At the RPBE//rev-vdW-DF2 level, the reaction TiCp(NH)Cl2* → TiCpNCl2* + H* on N/Ti-terminated TiN(100) (remark: this method puts whole depositions too far uphill) shows a reaction energy for separately adsorbed reactants and products of 0.49 eV.
At the rev-vdW-DF2 level, the reaction Ta(CH3)3Cl2* → Ta(CH3)2Cl2* + CH3* on N-terminated ε-TaN(10-11) (remark: this method puts whole depositions too far uphill) shows a reaction energy for separately adsorbed reactants and products of -1.11 eV.